## intermetallic ZrTi2 (P6/mmm), (0001) biaxial strain, ε = +1.5%
SevenNet-0 (machine-learned potential) results
energy difference ΔE with respect to the unstrained lattice: 1.495 meV/atom
average in-plane normal stress (+ tensile, − compressive): 0.838 GPa

## ordered MoS0.25Se1.75 (Pm)
HSE06@PBE results
theoretical minimum direct energy gap: 1.529 eV

## NaLiSe (sodium lithium selenide) (F-43m), (001) biaxial strain, ε_∥ = -2.25%, ε_⊥ = 0
DFT (LDA) results
harmonic mean of the directional hole effective masses: 0.646 m_0
energy difference ΔE with respect to the unstrained lattice: 5.530 meV/atom
average in-plane normal stress (+ tensile, − compressive): -1.901 GPa

## Al3As2PO12 (C2), +1.6% uniaxial strain along [001]
GLLB-SC results
electron band mass: 0.75 m_0